Calculations on Hf2ZrTeS4Se (space group Cm) with BEEF-vdW yield an alloy formation enthalpy from the Cm parent compounds Hf2ZrS5Se and Hf2ZrTe5Se of 3.015 meV/atom.